Calculated properties

| Formula | System | Method | Remark | Result |
|---|---|---|---|---|
| gas-phase dissociation chd⁺ → C6H7⁺ (SMILES [CH]1C=CC=CC1) + H | parent molecule: 1,3-cyclohexadiene | ωB97M-V//ωB97X-D3(BJ) | not checked against measurements | dissociation energy at 0 K 1.90 eV |
| free-standing wurtzite (P6_3mc) AlN(11-20) slab with 10 cation layers | 4 H2O adsorbed on each surface per 27 Å² cell | LDA on r2SCAN+rVV10 geometries | not checked against measurements | energy relative to the bulk wurtzite (P63mc) phase and free H2O at 0 K -474.4 meV per cation |
| oxygen interstitial defect in amorphous In-Ga-Zn oxide of metal composition In:Ga:Zn = 1:4:1 | at a site where it rests at charge 0 as a peroxide ion, with O bonded to Ga at 2.03 Å, Ga at 2.10 Å, and O bonded to Zn at 2.03 Å, In at 2.17 Å, In at 2.25 Å | DD-PBE0 | a learned potential made the glass; not checked against measurements, and a related check on crystals missed; a single hole may be bound too weakly; one site in one model | transition level below conduction band (0/-1) 1.60 eV; transition level below conduction band (-1/-2) 2.33 eV; transition level above valence band (0/-1) 2.54 eV; transition level above valence band (-1/-2) 1.81 eV |
| fcc iridium | substitutional germanium impurity (Ge_Ir) | DFT (PBEsol) | this method missed its lab check | relaxation volume 0.3 Å³; slope of the formation energy with tensile biaxial strain in the (111) plane -12 meV/%; slope of the formation energy with tensile strain under uniaxial stress along [100] -4 meV/% |